DD-PBE0 on r²SCAN geometries gives Ru dissolved interstitially in low-k organosilicate glass (SiCOH) with two CH3 groups for every three Si (charge state +2, E$_{F}$ at midgap, averaged over the lowest-energy site of each cell) (remark: not checked against measurements; the glass is a bond-switching model) a solution energy relative to a free Ru atom of 0.06 eV. harmonic transition-state theory on optB88-vdW//rev-vdW-DF2 predicts that the elementary step CHCHCHCHCHCHCCH* + O* → CHCHCHCHCHCHCC* + OH* on Cu(111) (remark: the same calculation in rev-vdW-DF2 missed its lab check on barriers; close to its periodic image, so may depend on the cell's size) has a log10 of the forward reaction rate per site in s⁻¹ at unit coverages and 200 °C of 7.6, a log10 of the forward reaction rate per site in s⁻¹ at unit coverages and 300 °C of 8.6, a log10 of the forward reaction rate per site in s⁻¹ at unit coverages and 400 °C of 9.4 and a log10(k$_{rev}$/s⁻¹) at 300 °C, per site at unit coverages of 5.6. PBEsol ΔSCF on r²SCAN+rVV10 geometries gives an O atom (in C2H3O; bonded to C, and to Ta of the surface) of reacted acetic acid (split into C2H3O (on Ta) and OH (on Ta)) on TaN(100) (cubic, clean, distorted) (coverage 0.65 × 10¹⁴ cm⁻²) (remark: its lab check passed, but had no case like this; the thin slab distorts; the surface is metastable, as it has a lower form; the slab is probably too thin, so it may be 0.4 eV off; other products may be lower) an E$_{B}$(O 1s) (E$_{F}$ = 0, calibrated to one experimental line) of 531.62 eV. r²SCAN+rVV10 gives HF adsorbed on bare β-Ga2O3(010) (coverage 0.73 per nm², reacted: split into F (on Ga) and H (on O), 1 F-H bond opened) (remark: the surface is metastable, as it has a lower form) a nonlocal vdW term of the adsorption energy of -0.08 eV. PBEsol ΔSCF on r²SCAN+rVV10 geometries gives a Ru atom (bonded to 8 C) of intact adsorbed RuCpEt(CO)2 on O-precovered Ru(0001) (0.25 ML, hcp sites, 2×2) (coverage 0.99 × 10¹⁴ cm⁻²) (remark: not checked against measurements; at best metastable, as a reacted form is lower; less sure for a transition metal in a compound) a core-level Ru 3d5/2 binding-energy shift (relative to Ru bonded to 8 C in gaseous RuCpEt(CO)2, after adding the adsorbate-free surface's work function) of -1.17 eV. r²SCAN+rVV10 gives a C atom (in a molecule with no bond to the surface; bonded to 3 H and C) of intact adsorbed HexSH on amorphous SiO$_{2}$ with a surface OH density of 4.1 nm⁻² (coverage 0.69 × 10¹⁴ cm⁻²) (remark: one small patch, and a learned potential made the glass; the surface is metastable, as it has a lower form) a d_C-H of 1.09 Å, a r(C-C) of 1.52 Å and a vertical position with respect to the top non-H surface atom prior to adsorption of 1.5 Å. r²SCAN+SOC + Boltzmann transport with a constant relaxation time predicts that Ru2Si (Pnma) (r2SCAN structure, axes b < a < c) (remark: the same calculation in r2SCAN missed its lab check on Hall coefficients for a constant mean free path; a component's sign depends on the scattering that is assumed) has an ordinary R$_{H}$ at 295 K (H ∥ a, low-field limit, negative if electron-like) of 3.64 ×10⁻¹⁰ m³/C, a low-field Hall coefficient R$_{0}$ for H ∥ b at T = 295 K of 0.994 ×10⁻¹⁰ m³/C, an ordinary Hall coefficient R$_{0}$ in the low-field limit (T = 295 K, H ∥ c, negative for electrons) of 0.543 ×10⁻¹⁰ m³/C and a low-field ordinary Hall constant at 295 K, averaged over field directions (positive if hole-like) of 1.73 ×10⁻¹⁰ m³/C. detailed balance with unit sticking on r²SCAN+rVV10//rev-vdW-DF2 predicts that adsorbed TiI3 on Al-terminated Al3Ti(110) (remark: the same calculation in rev-vdW-DF2 missed its lab check on binding energies) has a log10 k$_{des}$(200 °C) in s⁻¹ of -13.5, a log10 k$_{des}$(300 °C) in s⁻¹ of -8.1 and a log10 k$_{des}$(400 °C) in s⁻¹ of -4.3. ωB97M-V//ωB97X-D3(BJ) predicts that the neutral loss of MoHF$_{3}$ from rearranged gaseous MoHF$_{4}$⁺ yielding F⁺ (remark: not checked against measurements; spin-contaminated; lacks the spin-orbit correction) has a D(0 K) of 11.98 eV. B2GP-PLYP-D3(BJ)//ωB97X-D3(BJ) predicts that the gas-phase dissociative ionization e⁻ + PH(OMe) → P(OMe) + H⁺ + 2 e⁻ (remark: not checked against measurements) has a thermochemical onset at 0 K of 16.61 eV. r²SCAN+rVV10 predicts that the reaction Al(acnac)2* + F* → Al vacancy + AlF(acnac)2(g) (acnac = 4-iminopent-2-en-2-olate) at a top Al atom (originally bonded to 3 O and 3 F) on fluorinated α-Al2O3(0001), with 15.3 F per nm² (1.37 nm² cell) (remark: not checked against measurements; a state may be metastable; crowded by its periodic images) has an energy cost of releasing the etch product from the surface into the gas phase of 2.30 eV. r²SCAN + T-matrix and Boltzmann transport predicts that Zn on the Si site (Zn$_\text{Si}$) in 4H-silicon carbide (polytype 4H, site Si(h), charge state 0, 2 unpaired e⁻, defect conc. 1E20/cm³, avg. over directions) (remark: this method missed its lab check; leaves out scattering by the defect's spin or reorientation; rough, as its electronic state depends on the k-points) has a lattice thermal conductivity at 300 K with a boundary scattering length of 20 nm of 23.7 W/m·K, a lattice thermal conductivity at 300 K with a boundary scattering length of 100 nm of 47.4 W/m·K and a lattice thermal conductivity at 300 K with a boundary scattering length of 1000 nm of 80.2 W/m·K.